Formula  Space group  Theory  Result
AlGeO3  P-31m  r2SCAN meta-GGA  valence-band hole effective mass within the ab plane 1.9 m₀; c-axis hole mass mh,c 0.36 m₀
CsHgPd2F8  P-1  r2SCAN meta-GGA  hole mass 3° off the a-axis 9.7 m₀; c-axis hole mass mh,c 15 m₀
BaFe(PO4)(OH)  P212121  r2SCAN+U  c-axis hole mass mh,c 9.5 m₀; a-axis hole effective mass 29 m₀
TbVO2(SeO3)2  P21/m  r2SCAN meta-GGA  mh* along b 0.59 m₀; a-axis hole effective mass 1.0 m₀